Simulation summary

a 3-atom Mn cluster on TiN(111), with a full layer of F in the places of the next N, unreacted with the surface; RPBE (remark: the same calculation in r2SCAN+rVV10 missed its lab check; rests on an intact structure that is metastable against reacting with the surface; its magnetic state differs between methods; an idealized termination); heaped or upright minus flat-lying energy difference -0.29 eV
cubic Y2O3 (Ia-3), chlorine substituting for oxygen (Cl_O), charge -1, spin 1, about C1 symmetry, nucleus: Y with 5 O at 2.18 to 2.45 Å and 1 Cl at 2.66 Å, with the most spin; DD-PBE0 on HSE06 geometries (remark: hardly checked against measurements for such a metal; the orbital term is left out, and may be large; the isotropic part lacks core polarization); ⁸⁹Y Fermi contact coupling a_iso -44.6 MHz; anisotropic ⁸⁹Y hyperfine parameter b (A∥ = a + 2b) -2.47 MHz
ordered Hf0.5Zr0.5O2 (Pc), silicon-tantalum pair (Si_Hf–Ta_Hf), polar orthorhombic phase, Hf and Zr in alternate (001) planes, charge 0, spin 1/2, about C1 symmetry, nucleus: O with 1 Ta at 1.95 Å and 2 Zr at 2.03 to 2.11 Å, 1.95 Å from the atom with the most spin; PBEsol on HSE06 geometries (remark: this charge is never the stable one); isotropic hyperfine interaction with the oxygen-17 nucleus 2.71 MHz; ¹⁷O anisotropic hfi parameter (A∥ − a)/2 -1.55 MHz; ¹⁷O CQ 1.45 MHz; Voronoi atomic spin population ρ 0.016 electrons
gas-phase oxidative addition of GeH4 to RhCl(CO)2 to form RhH(GeH3)Cl(CO)2; ωB97X-D3(BJ); partial charge on the product's rhodium atom (Hirshfeld scheme) 0.18 e
wurtzite AlN (P63mc), zirconium-vacancy pair (Zr_Al–V_Al), charge +1, spin 3/2, about Cs symmetry, nucleus: Al with 4 N at 1.87 to 1.88 Å, 1.87 Å from the atom with the most spin, mean of 2 alike; r2SCAN on HSE06 geometries (remark: the ground state is unsure); Voronoi atomic spin population ρ -0.002 electrons
amorphous Ga2O3, O atom (bonded to 3 Ga at 1.78 to 1.93 Å), no defects, quench #6; HSE06 on r2SCAN geometries (remark: such values missed their lab check; a learned potential made the glass); ¹⁷O quadrupole coupling C_Q (eQV_zz/h) 5.84 MHz
3C-SiC (F-43m) with Be on 6.25% of the Si sites (3.0×10²¹ cm⁻³), periodic array of neutral dopants, at the undoped r2SCAN lattice, site symmetry -43m, no spin-orbit coupling; HSE06 on r2SCAN geometries (remark: not checked against measurements; another form is close in energy, and other methods may prefer it; unreliable, as the coarse k-mesh may polarize the carriers falsely; its carriers are neither clearly free nor bound); exchange splitting of the conduction band minimum (minority minus majority spin) 0.015 eV
the third transition state in the aqueous cleavage of the Ge-Si bond of Ge(SiH3)(OH)F-SiH3 (a cluster model of SiGe) by water, 3 further explicit waters, in pure water, associative path; at this point: 2 H transfers; ωB97M-V/SMD//B3LYP-D4; net atomic charge of the germanium centre from intrinsic atomic orbitals 1.37 e; IAO partial charge of the leaving silicon atom -0.07 e
Si(100)-(2×1), with one H on each dimer atom, etch step (*Si)2(*SiH)SnH + H(g) → (*Si)2SnH2 + *SiH• (H• breaking the Sn-Si dimer bond, from the Sn side; Sn in place of the reacting Si atom), 1.18 nm² cell; r2SCAN+rVV10 (remark: its k-points omit Γ, so the gap may be too wide); highest occupied level of the slab relative to the vacuum level before reaction -5.16 eV; lowest unoccupied level of the slab relative to the vacuum level before reaction -3.50 eV
SiC (F-43m), B interstitial at the Si-core Lomer dislocation, Burgers vector 1/2⟨110⟩, line along ⟨110⟩, glide plane (001), core structure: 5/7 ring, one defect per 12.3 Å of line; HSE06 on r2SCAN geometries (remark: not checked against measurements; the crystal between the cell's cores is strongly sheared); equilibrium charge state q at the dislocation core for EF = E_VBM + Eg/2 1 e; lowest-formation-energy charge state in the bulk crystal, EF at midgap 3 e; (+1/0) transition level above the bulk valence band maximum for the defect at the dislocation core 1.83 eV; +3/+2 charge-state transition energy in the bulk crystal, away from the dislocation, referenced to the bulk valence band edge 1.39 eV; +2/+1 charge-state transition energy in the bulk crystal, away from the dislocation, referenced to the bulk valence band edge 1.58 eV
gallium zinc oxide (amorphous, 5 Ga per 1 Zn), O atom (bonded to 3 Ga; 3.59 Å from the defect) at interstitial H (charge +1; as a hydroxyl; nearest metals Ga at 2.3 Å, Ga at 2.8 Å, Ga at 2.9 Å, Zn at 2.9 Å and Ga at 3.1 Å); DFT-r2SCAN (remark: such values missed their lab check; a learned potential made the glass); ¹⁷O quadrupole coupling C_Q (eQV_zz/h) 4.79 MHz; quadrupolar asymmetry 0.79
α-Al2O3 (R-3c), nitrogen-silicon pair (N_O–Si_Al), charge -1, spin 1/2, about C1 symmetry, nucleus: Al with 5 O at 1.87 to 2.01 Å and 1 N at 1.92 Å, 3.25 Å from the atom with the most spin; DFT-HSE06 (remark: this charge is never the stable one; the isotropic part lacks core polarization); smallest-magnitude principal value of the ²⁷Al hyperfine tensor 18.7 MHz; aluminum-27 A-tensor principal value ranked second by magnitude 18.9 MHz; ²⁷Al principal hyperfine constant Aii (largest in magnitude) 21.8 MHz
β-Si3N4(0001) with 6.0 NH2 and 6.0 NH per nm², band of the rock of CH3 bonded to Si (the 2nd highest in wavenumber of 3 such; one mode per cell) at the reacting site after the step N-H* + SiMe3Cl → N-SiMe2Cl* + CH4, 1.5 nm² cell; r2SCAN+rVV10 (remark: not checked against measurements; the product may have lower forms); infrared intensity per cell for polarization perpendicular to the surface 2.2 km/mol
Si3H8(a) → SiH3SiHSiH3(a) + H(a) on the Si-terminated (110) face of Mo5Si3; harmonic transition-state theory on rev-vdW-DF2 (remark: this method missed its lab check on barriers; it probably has a faster way to split; a reactant or product has no intact minimum); log10 of the reverse reaction rate per site in s⁻¹ at unit coverages and 300 °C 1.7
one Mg atom filling a single Si vacancy 1.6 Å beneath the Ni/Si-terminated (010) facet of NiSi, b < a < c setting; RPBE on rescaled rev-vdW-DF2 geometries (remark: the same calculation in rev-vdW-DF2 missed its lab check on pure metals); energy to replace one silicon atom with magnesium using the elemental solids as reservoirs 0.78 eV; E_segr from a like site at 5.0 Å depth to this site (negative if exothermic) 0.03 eV
the reaction SiH3N(CH3)2* → N(CH3)2* + SiH3* on Ni-terminated δ-Ni2Si(100) (axes b < a < c) precovered with 13.4 Si per nm², 1.05 nm² cell; optB88-vdW//rev-vdW-DF2 (remark: the same calculation in rev-vdW-DF2 missed its lab check on clean surfaces' barriers; the surface itself rearranges); activation barrier relative to the adsorbed reactant 0.56 eV; apparent activation energy relative to the gas-phase reactant -0.40 eV
wurtzite GaN (P63mc), manganese-fluorine pair (Mn_Ga–F_i), charge +1, spin 1, about Cs symmetry, nucleus: Ga with 4 N at 1.92 to 1.97 Å, 3.22 Å from the atom with the most spin, mean of 2 alike; DFT-HSE06 (remark: may be spin-contaminated; the isotropic part lacks core polarization); isotropic hyperfine parameter a(⁶⁹Ga) 35.7 MHz; Ga-69 dipolar hyperfine constant A_dip (A∥ = A_iso + 2A_dip) 0.62 MHz
rutile TiO2, cobalt substituting for titanium (Co_Ti), net spin moment: 4 μB for charge -1, 3 μB for charge -2; r2SCAN + one-dimensional multiphonon theory with HSE06 coupling (remark: the spin is unsure; a lower electronic state was found; depends on the cell's size; depends on where the coupling is taken; such values missed their lab check badly, and real capture can be far faster); σn(T = 300 K) for direct multiphonon capture of an electron at a defect of charge -1 1e-18 cm²
indium gallium oxide (amorphous, 2 In per 1 Ga), O atom (bonded to 1 In and 2 Ga; 3.07 Å from the defect) at an O vacancy (charge 0; the missing O was bonded to 2 In and 2 Ga; nearest metals Ga at 1.6 Å, In at 2.1 Å, Ga at 2.2 Å, In at 2.4 Å and Ga at 3.4 Å); DFT-r2SCAN (remark: such values missed their lab check; a learned potential made the glass; the structure isn't a minimum in HSE06); ¹⁷O quadrupole coupling C_Q (eQV_zz/h) 5.00 MHz; quadrupolar asymmetry 0.84
alpha-quartz GeO2 (P3121), Al on Ge's site next to F on O's site, charge +1, spin 1/2, about C1 symmetry, nucleus: O with 1 Al at 1.69 Å and 1 Ge at 1.73 Å, 2.76 Å from the atom with the most spin; PBEsol on HSE06 geometries (remark: HSE06, which gave the structure, may spread the hole too far); isotropic hyperfine interaction with the oxygen-17 nucleus -6.15 MHz; ¹⁷O anisotropic hfi parameter (A∥ − a)/2 -22.1 MHz; ¹⁷O CQ -4.72 MHz; Voronoi atomic spin population ρ 0.145 electrons
the gas-phase dissociative electron attachment e⁻ + Sc(NH2)(OiPr)2 → Sc(OiPr)2⁻ + NH2; B2GP-PLYP-D3(BJ)//ωB97X-D3(BJ) (remark: not checked against measurements); thermochemical reaction threshold ΔE(0 K) 3.58 eV
reaction Ru(PhEt)* + O* → Ru(cyclo[C(CHCH3)CHCHCHCHCH])* + OH* on Ru(10-11), PhEt: ethylbenzene; harmonic transition-state theory on r2SCAN+rVV10//rev-vdW-DF2 (remark: the same calculation in rev-vdW-DF2 missed its lab check on barriers; an adsorbate's ring lies on the surface, and has nearly left its metal; the barrier may be too low, as DFT didn't follow the whole path); log10 of the reverse reaction rate per site in s⁻¹ at unit coverages and 300 °C -1.1
adsorbate-free Al (111) facet, surface Al atom (bonded to 9 Al, and to C of the adsorbate; 0.1 Å above the adsorbate-free surface's top heavy atom) beside reacted hexafluorobutadiene (split into 2 × F (on Al) and C4F4 (on Al)), at a coverage of 0.91/nm²; r2SCAN ΔSCF on r2SCAN+rVV10 geometries (remark: its lab check passed, but had no case like this; other products may be lower); Al 2p3/2 core-level binding energy relative to EF (calibrated against one experimental peak) 72.77 eV; Al 2p3/2 core-level shift with respect to the substrate line 0.12 eV; initial-state contribution to the Al 2p3/2 core-level shift relative to the substrate peak 0.08 eV; final-state contribution to the Al 2p3/2 core-level shift relative to the substrate peak 0.04 eV
tetragonal (P42/nmc) phase of ZrO2 doped with Gd on 12.5% of cation sites, with 3.12% of the O sites vacant for charge compensation, on a (111) polar-phase template at +2% epitaxial strain, in its own energetically favored orientation, one Zr28Gd4O62 quasirandom configuration; r2SCAN+rVV10 (remark: this method missed its lab check; the polar phase is strongly distorted; a more distorted form of the stress-free polar phase is lower; the tetragonal cell is distorted, and is tetragonal only on average); ΔE vs. polar Pca21 film -47.3 meV per formula unit